Calculated properties

Crystal  System  Method  Remark  Result
α-cristobalite SiO<sub>2</sub>(101) with a single-silanol density of 4.9 nm⁻²  band of the O-H stretch of weakly hydrogen-bonded OH bonded to Si (one mode per cell) at the reacting site after the step O-H* + Hf(MeCp)2Me(OMe) → O-Hf(MeCp)2Me* + MeOH, 1.6 nm² surface cell  rev-vdW-DF2  the product may have lower forms  d<sub>avg</sub> of the bonds involved in the stretching mode 0.977 angstrom
interstitial H near the interface of nitrided SiO2 on 4H-SiC(11-20)  1.4 Å into the amorphous SiO2 from interface 1, bonded to 1 N at charge +1, bonded to 1 Si at charge -1  TASK  one site in one model; one charge is only metastable; the H stays a proton, with its electrons on the stack's own atoms; its depth differs with its charge; the same calculation in HSE06 missed its lab check  +1/0 CTL referenced to the 4H-SiC VBM 3.60 eV
C-type Y<sub>2</sub>O<sub>3</sub>  Ca–H complex (Ca<sub>Y</sub>–H<sub>i</sub>), net charge -1, electron spin 1/2, host Y site with 6 bonds to O averaging 2.28 Å, symmetry close to C1  DD-PBE0 on HSE06 geometries  this charge is never the stable one  N↑ − N↓ summed over all Ca atoms 0.00 electrons; N↑ − N↓ summed over all H atoms 0.58 electrons; N↑ − N↓ summed over all O atoms 0.41 electrons; N↑ − N↓ summed over all Y atoms 0.00 electrons
solid C9H20BN (SMILES [BH3-][N+]12CCCCC1CCCC2)  crystalline molecular solid, Pnma symmetry, primitive-cell Z = 4  PBE0-D4//rev-vdW-DF2  the same calculation in rev-vdW-DF2 missed its lab check on differences between like compounds; melting and decomposition are ignored  log₁₀(P<sub>sat</sub>/Pa) at 25 °C 1.2; log₁₀(P<sub>sat</sub>/Pa) at 50 °C 2.3; log₁₀(P<sub>sat</sub>/Pa) at 100 °C 4.0; log₁₀(P<sub>sat</sub>/Pa) at 150 °C 5.3; sublimation temperature T<sub>sub</sub> at a vapour pressure of 1 mmHg 319 K